Computed values

With binary-encounter-Bethe (BEB) theory on Hartree-Fock orbitals with an ωB97M-V threshold, we obtain for gaseous IrBr(CO) (name: bromo(carbonyl)iridium) (remark: not checked against measurements; Hartree-Fock's electronic state may differ from DFT's) a peak total electron-impact ionisation cross-section of 12.0 Å² and an incident electron energy at maximum ionization cross section of 74 eV.
Calculations on gaseous PH2(NMe2) (name: (dimethylamino)phosphine) with binary-encounter-Bethe (BEB) theory on Hartree-Fock orbitals with an ωB97M-V threshold (remark: not checked against measurements) yield a peak total electron-impact ionisation cross-section of 11.9 Å² and an incident electron energy at maximum ionization cross section of 71 eV.
Calculations on gaseous ZnMe2(thf) (name: dimethyl(tetrahydrofuran)zinc) with binary-encounter-Bethe (BEB) theory on Hartree-Fock orbitals with an ωB97M-V threshold (remark: not checked against measurements) yield a peak total electron-impact ionisation cross-section of 20.0 Å² and an incident electron energy at maximum ionization cross section of 80 eV.
With binary-encounter-Bethe (BEB) theory on Hartree-Fock orbitals with an ωB97M-V threshold, we obtain for gaseous Mo(CO)2(PH3) (name: dicarbonyl(phosphine)molybdenum) (remark: not checked against measurements; Hartree-Fock's electronic state may differ from DFT's) a peak total electron-impact ionisation cross-section of 17.1 Å² and an incident electron energy at maximum ionization cross section of 72 eV.
Calculations on gaseous HN3 (name: hydrazoic acid) with binary-encounter-Bethe (BEB) theory on Hartree-Fock orbitals with an ωB97M-V threshold yield a peak total electron-impact ionisation cross-section of 4.75 Å².
Calculations on gaseous MoCl2Br3 (name: tribromodichloromolybdenum) with binary-encounter-Bethe (BEB) theory on Hartree-Fock orbitals with an ωB97M-V threshold (remark: not checked against measurements; its ionization threshold is unsure; Hartree-Fock's electronic state may differ from DFT's) yield a peak total electron-impact ionisation cross-section of 20.9 Å² and an incident electron energy at maximum ionization cross section of 68 eV.
Calculations on gaseous Rh(NH2) (name: amidorhodium) with binary-encounter-Bethe (BEB) theory on Hartree-Fock orbitals with an ωB97M-V threshold (remark: not checked against measurements; Hartree-Fock's electronic state may differ from DFT's) yield a peak total electron-impact ionisation cross-section of 9.26 Å² and an incident electron energy at maximum ionization cross section of 74 eV.
With binary-encounter-Bethe (BEB) theory on Hartree-Fock orbitals with an ωB97M-V threshold, we obtain for gaseous MoCl(CO)4 (name: tetracarbonylchloromolybdenum) (remark: not checked against measurements; Hartree-Fock's electronic state may differ from DFT's) a peak total electron-impact ionisation cross-section of 17.5 Å² and an incident electron energy at maximum ionization cross section of 87 eV.
Calculations on gaseous TiCl4(OH2) (name: aquatetrachlorotitanium) with binary-encounter-Bethe (BEB) theory on Hartree-Fock orbitals with an ωB97M-V threshold (remark: not checked against measurements; Hartree-Fock's electronic state may differ from DFT's) yield a peak total electron-impact ionisation cross-section of 17.2 Å² and an incident electron energy at maximum ionization cross section of 75 eV.
With binary-encounter-Bethe (BEB) theory on Hartree-Fock orbitals with an ωB97M-V threshold, we obtain for gaseous LaCl2Br (name: bromodichlorolanthanum) (remark: not checked against measurements; Hartree-Fock's electronic state may differ from DFT's) a peak total electron-impact ionisation cross-section of 15.0 Å² and an incident electron energy at maximum ionization cross section of 66 eV.
Calculations on gaseous Ir(iPr-amd) (name: (N,N'-diisopropylacetamidinato)iridium) with binary-encounter-Bethe (BEB) theory on Hartree-Fock orbitals with an ωB97M-V threshold (remark: not checked against measurements; Hartree-Fock's electronic state may differ from DFT's) yield a peak total electron-impact ionisation cross-section of 33.0 Å² and an incident electron energy at maximum ionization cross section of 73 eV.
With binary-encounter-Bethe (BEB) theory on Hartree-Fock orbitals with an ωB97M-V threshold, we obtain for gaseous NiH2 (name: nickel dihydride) (remark: not checked against measurements; its ionization threshold is unsure; Hartree-Fock's electronic state may differ from DFT's; a ground state's spin is unsure) a peak total electron-impact ionisation cross-section of 4.13 Å² and an incident electron energy at maximum ionization cross section of 71 eV.
Calculations on gaseous V(OMe)3 (name: trimethoxovanadium) with binary-encounter-Bethe (BEB) theory on Hartree-Fock orbitals with an ωB97M-V threshold (remark: not checked against measurements; Hartree-Fock's electronic state may differ from DFT's) yield a peak total electron-impact ionisation cross-section of 16.1 Å² and an incident electron energy at maximum ionization cross section of 87 eV.
Calculations on gaseous [InF3]2 (name: indium trifluoride dimer) with binary-encounter-Bethe (BEB) theory on Hartree-Fock orbitals with an ωB97M-V threshold (remark: not checked against measurements; its ionization threshold is unsure) yield a peak total electron-impact ionisation cross-section of 12.1 Å² and an incident electron energy at maximum ionization cross section of 128 eV.
With binary-encounter-Bethe (BEB) theory on Hartree-Fock orbitals with an ωB97M-V threshold, we obtain for gaseous Hf(OH) (name: hydroxohafnium) (remark: not checked against measurements; its ionization threshold is unsure; Hartree-Fock's electronic state may differ from DFT's) a peak total electron-impact ionisation cross-section of 8.00 Å² and an incident electron energy at maximum ionization cross section of 54 eV.
With binary-encounter-Bethe (BEB) theory on Hartree-Fock orbitals with an ωB97M-V threshold, we obtain for gaseous TaI2 (name: tantalum diiodide) (remark: not checked against measurements; Hartree-Fock's electronic state may differ from DFT's; a ground state's spin is unsure) a peak total electron-impact ionisation cross-section of 16.5 Å² and an incident electron energy at maximum ionization cross section of 53 eV.
With binary-encounter-Bethe (BEB) theory on Hartree-Fock orbitals with an ωB97M-V threshold, we obtain for gaseous SMe (name: methanethiyl radical) a peak total electron-impact ionisation cross-section of 6.60 Å².
Calculations on gaseous Nb(O)Me3 (name: trimethyloxoniobium) with binary-encounter-Bethe (BEB) theory on Hartree-Fock orbitals with an ωB97M-V threshold (remark: not checked against measurements; Hartree-Fock's electronic state may differ from DFT's) yield a peak total electron-impact ionisation cross-section of 14.7 Å² and an incident electron energy at maximum ionization cross section of 76 eV.
Calculations on gaseous S(O)H (name: hydridooxosulfur) with binary-encounter-Bethe (BEB) theory on Hartree-Fock orbitals with an ωB97M-V threshold (remark: not checked against measurements) yield a peak total electron-impact ionisation cross-section of 4.77 Å² and an incident electron energy at maximum ionization cross section of 80 eV.
With binary-encounter-Bethe (BEB) theory on Hartree-Fock orbitals with an ωB97M-V threshold, we obtain for gaseous MnI(CO)4 (name: tetracarbonyliodomanganese) (remark: not checked against measurements; its ionization threshold is unsure; Hartree-Fock's electronic state may differ from DFT's) a peak total electron-impact ionisation cross-section of 17.4 Å² and an incident electron energy at maximum ionization cross section of 86 eV.
With binary-encounter-Bethe (BEB) theory on Hartree-Fock orbitals with an ωB97M-V threshold, we obtain for gaseous Ta(NtBu)(NH2)2 (name: diamido(tert-butylimido)tantalum) (remark: not checked against measurements; Hartree-Fock's electronic state may differ from DFT's) a peak total electron-impact ionisation cross-section of 23.0 Å² and an incident electron energy at maximum ionization cross section of 74 eV.
With binary-encounter-Bethe (BEB) theory on Hartree-Fock orbitals with an ωB97M-V threshold, we obtain for gaseous Si2H3 (name: disilenyl radical) a peak total electron-impact ionisation cross-section of 9.03 Å².
With binary-encounter-Bethe (BEB) theory on Hartree-Fock orbitals with an ωB97M-V threshold, we obtain for gaseous ZrCl4(NMe3) (name: tetrachloro(trimethylamine)zirconium) (remark: not checked against measurements; Hartree-Fock's electronic state may differ from DFT's) a peak total electron-impact ionisation cross-section of 25.6 Å² and an incident electron energy at maximum ionization cross section of 74 eV.
Calculations on gaseous SiCl4 (name: silicon tetrachloride) with binary-encounter-Bethe (BEB) theory on Hartree-Fock orbitals with an ωB97M-V threshold yield a peak total electron-impact ionisation cross-section of 14.3 Å².
Calculations on gaseous Bi(SiH3) (name: (silyl)bismuth) with binary-encounter-Bethe (BEB) theory on Hartree-Fock orbitals with an ωB97M-V threshold (remark: not checked against measurements) yield a peak total electron-impact ionisation cross-section of 10.5 Å² and an incident electron energy at maximum ionization cross section of 49 eV.
With binary-encounter-Bethe (BEB) theory on Hartree-Fock orbitals with an ωB97M-V threshold, we obtain for gaseous SnF2(OH) (name: difluoro(hydroxo)tin) (remark: not checked against measurements) a peak total electron-impact ionisation cross-section of 6.54 Å² and an incident electron energy at maximum ionization cross section of 100 eV.
With binary-encounter-Bethe (BEB) theory on Hartree-Fock orbitals with an ωB97M-V threshold, we obtain for gaseous Sn(CF3) (name: (trifluoromethyl)tin) (remark: not checked against measurements) a peak total electron-impact ionisation cross-section of 8.02 Å² and an incident electron energy at maximum ionization cross section of 86 eV.
Calculations on gaseous Co(EtCp) (name: (ethylcyclopentadienyl)cobalt) with binary-encounter-Bethe (BEB) theory on Hartree-Fock orbitals with an ωB97M-V threshold (remark: not checked against measurements; Hartree-Fock's electronic state may differ from DFT's) yield a peak total electron-impact ionisation cross-section of 18.1 Å² and an incident electron energy at maximum ionization cross section of 76 eV.
With binary-encounter-Bethe (BEB) theory on Hartree-Fock orbitals with an ωB97M-V threshold, we obtain for gaseous ZnEt2(PMe3) (name: diethyl(trimethylphosphine)zinc) (remark: not checked against measurements) a peak total electron-impact ionisation cross-section of 26.5 Å² and an incident electron energy at maximum ionization cross section of 74 eV.
Calculations on gaseous Au(N2) (name: (dinitrogen)gold) with binary-encounter-Bethe (BEB) theory on Hartree-Fock orbitals with an ωB97M-V threshold (remark: not checked against measurements; Hartree-Fock's electronic state may differ from DFT's) yield a peak total electron-impact ionisation cross-section of 8.81 Å² and an incident electron energy at maximum ionization cross section of 82 eV.
With binary-encounter-Bethe (BEB) theory on Hartree-Fock orbitals with an ωB97M-V threshold, we obtain for gaseous MoClBr3 (name: tribromochloromolybdenum) (remark: not checked against measurements; Hartree-Fock's electronic state may differ from DFT's) a peak total electron-impact ionisation cross-section of 18.2 Å² and an incident electron energy at maximum ionization cross section of 67 eV.
Calculations on gaseous IF5 (name: iodine pentafluoride) with binary-encounter-Bethe (BEB) theory on Hartree-Fock orbitals with an ωB97M-V threshold (remark: not checked against measurements) yield a peak total electron-impact ionisation cross-section of 7.80 Å² and an incident electron energy at maximum ionization cross section of 121 eV.